Calculated properties

When an O atom (bonded to 2 In and 1 Ga at 1.85 to 2.28 Å) in amorphous In-Ga oxide (In:Ga = 2:1) (defect-free, quenched sample 5) is calculated with r²SCAN (remark: such values missed their lab check; a learned potential made the glass), the ¹⁷O C_Q is 4.92 MHz and the EFG asymmetry parameter η is 0.50.

We ran optB88-vdW//rev-vdW-DF2 on the surface reaction PH3* → PH2* + H* over θ-CuAl2(101) (Al/Cu termination) (remark: not checked against measurements) and found that its reaction energy for separately adsorbed reactants and products is -0.46 eV.

When a vacancy–F defect pair (Vac_O–F_O) in zircon (ZrSiO4) (charge 0, spin 1/2, about Cs symmetry, nucleus: Zr with 7 O at 2.08 to 2.29 Å and 1 F at 2.09 Å, 4.37 Å from the atom with the most spin) is calculated with HSE (remark: hardly checked against measurements for such a metal; this charge is never the stable one; the orbital term is left out, and may be large; the isotropic part lacks core polarization), the Zr-91 spin-dipolar hyperfine constant A_dip (A∥ = A_iso + 2A_dip) is -1.16 MHz.

We ran r²SCAN on an O atom (bonded to 1 Ga and 3 Zn; 3.02 Å from the defect) at an O vacancy holding one H (charge -1; as H on metal; the missing O was bonded to 2 Ga and 2 Zn; nearest metals Ga at 1.8 Å, Zn at 2.2 Å, Ga at 2.4 Å, Zn at 3.3 Å and Ga at 3.6 Å) in a-In–Ga–Zn–O with cation ratio In:Ga:Zn = 1:3:2 (remark: such values missed their lab check; a learned potential made the glass; metals trap two of the electrons, and in HSE06 such forms are almost never as stable as charge +1) and found that its ¹⁷O C_Q is 2.48 MHz and its EFG asymmetry parameter η is 0.74.

We ran rev-vdW-DF2 on CH3OH adsorbed on CH2CHCH2-precovered Mo(321) with 2.7 CH2CHCH2 per nm² (1.11 nm² cell) and found that its smallest bond length between O of the adsorbate and Mo of the surface is 2.35 Å, its maximum C-H bond length within the adsorbate is 1.10 Å, its C–O bond length in the adsorbate is 1.45 Å and its O–H bond length in the adsorbate is 1.01 Å.

We ran rev-vdW-DF2 on an ordered monolayer of the phosphonic acid C18H39O3P (R-PO(OH)2 → RPO3* + H2, R = octadecyl) on bare Ag(111) surface (3.47 molecules per nm², 1 per cell) (remark: this kind of calculation missed its lab check; such changes were mostly too negative) and found that its work-function modification Δϕ due to the coating is 0.10 eV.

When a N–S defect pair (N_i–S_C) in 4H-silicon carbide in P63mc, No. 186 (4H polytype, charge 0, spin 1/2, on the hexagonal site of C, about C1 symmetry, nucleus: C with 4 Si at 1.88 to 1.89 Å, 3.58 Å from the atom with the most spin) is calculated with r²SCAN on HSE06 geometries (remark: this charge is never the stable one; in a test radical the isotropic part was over 25% off the all-electron value), the A_iso(¹³C) is 26.5 MHz and the dipolar ¹³C hyperfine coupling constant T (A∥ = a_iso + 2T) is 0.18 MHz.

When the ligand transfer F* + Ga(NMe2)3 → NMe2* + GaF(NMe2)2, which hands NMe2 to a top Ga atom (originally bonded to 5 F) on fivefold-coordinated site on GaF3(01-12) (2.01 nm² cell) is calculated with HSE06-D3(BJ)//r²SCAN+rVV10 (remark: r2SCAN+rVV10 missed its lab check on barriers; a higher saddle may lie on the way; a lower path may exist; the saddle may be that of another motion), the forward activation barrier starting from the adsorbed reactant is 1.29 eV, the transition-state energy relative to the separated reactants is -1.86 eV and the reverse barrier from the adsorbed products is 0.65 eV.

When an O atom (bonded to 1 In and 2 Ga; 3.89 Å from the defect) at interstitial H (charge -1; as a hydroxyl; nearest metals Ga at 2.6 Å, Ga at 2.6 Å, Ga at 2.8 Å, Ga at 2.8 Å and In at 3.0 Å) in amorphous indium-gallium oxide (1:5 In:Ga) is calculated with r²SCAN (remark: such values missed their lab check; a learned potential made the glass; the structure isn't a minimum in HSE06; metals trap two of the electrons, and in HSE06 such forms are almost never as stable as charge +1; includes a lasting rearrangement of the glass), the ¹⁷O C_Q is 4.91 MHz and the EFG asymmetry parameter η is 0.21.

When the reactant complex of the gas-phase abstraction Co(tmeda)Cl2 + O → Co(CH3N(CH2)CH2CH2N(CH3)CH3)Cl2 + OH (quartet; tmeda: tetramethylethylenediamine) is calculated with ωB97X-D3(BJ), the S − ΣS(free reactants) at 298 K, 1 bar is -153.3 J/(mol K), the bond length d_Co–O of the additional bond between the two reacting species is 1.65 Å, the Mayer bond order of the additional Co–O bond between the two reactants is 1.43, the q_Hirshfeld (first reactant fragment) is 0.21 e and the spin density summed over the first reactant's atoms is 2.01.

We ran transition-state theory on ωB97M(2)//ωB97M-V on the gas-phase reaction Y(OMe)3 + NH3 → Y(NH2)(OMe)2 + MeOH (remark: not checked against measurements; the saddle lies below the separated products; the reactants first form a complex; the barrier from the reactants' complex may be much higher) and found that its log10 of the rate per molecule in s⁻¹ at a co-reactant partial pressure of 100 Pa and 200 °C is -1.2, its log10 of the rate per molecule in s⁻¹ at a co-reactant partial pressure of 100 Pa and 300 °C is 0.3 and its log10 of the rate per molecule in s⁻¹ at a co-reactant partial pressure of 100 Pa and 400 °C is 1.5.

When a vacancy–F defect pair (Vac_O–F_O) in cubic scandium(III) oxide in Ia-3, No. 206 (charge -3, atom: Sc with 4 O at 2.06 to 2.19 Å and 1 F at 2.53 Å, 2.0 Å from the defect) is calculated with HSE06 ΔSCF on r²SCAN geometries (remark: such values missed their lab check, which had only other elements), the scandium 2p core-electron binding energy minus its value at the same site in the defect-free lattice is -3.63 eV and the Sc 2p XPS chemical shift vs. the mean of all scandium sites in the defect-free crystal is -3.66 eV.